the reaction W(CO)6(g) + Si2H6(g) → WSi2(s) + 6 CO(g) + 3 H2(g) by r2SCAN+rVV10//rev-vdW-DF2 (remark: this method missed its lab check, putting depositions too far uphill) → electronic energy change of the reaction, ΔE 3.61 eV, Gibbs free energy change at 200 °C for gaseous reactants and products each at 1 bar -1.11 eV, Gibbs free energy change at 300 °C for gaseous reactants and products each at 1 bar -2.00 eV, Gibbs free energy change at 400 °C for gaseous reactants and products each at 1 bar -2.88 eV
gaseous SnCl2I, name: dichloroiodotin by ωB97M-V//ωB97X-D3(BJ) (remark: not checked against measurements) → IE_v 9.09 eV, first adiabatic ionization energy 8.30 eV, adiabatic EA 4.01 eV
CH3NCH2* + O* → CH3NCH* + OH* step on the (0001) surface of Ru by optB88-vdW//rev-vdW-DF2 (remark: not checked against measurements) → energy change of the surface reaction, each species adsorbed on its own 0.27 eV
polar orthorhombic (Pca21) ZrO2 with Gd on 6.25% of the cation sites and compensating vacancies on 1.56% of the O sites, (111) film at +1% biaxial strain, one quasi-random Zr30Gd2O63 cell, uniform polarization reversal through the tetragonal structure by HSE06 on r2SCAN+rVV10 geometries (remark: the tetragonal structure is distorted; 4f levels left out) → calculated electronic band gap (at the transition state) 5.28 eV